DFT results

Task: estimate the PBEsol ΔSCF on r2SCAN+rVV10 geometries result for a Sn atom (in C6H18N3O3Sn; bonded to 3 N, and to O of the surface) of the adsorbed product of the step O-Sn(NMe2)3* + O3 → O-Sn(NMe2)2(NMeCH2-OOOH)* (earlier: Sn(NMe2)4 binds at O-H and loses NMe2 as HNMe2) on hydroxylated α-cristobalite SiO2(101) (single silanols, 4.9 OH/nm²) (surface coverage 0.61 nm⁻²) (remark: not checked against measurements; the product may have lower forms).
Answer: core-level Sn 3d5/2 binding-energy shift (relative to Sn bonded to 4 N in gaseous Sn(NMe2)4) 1.27 eV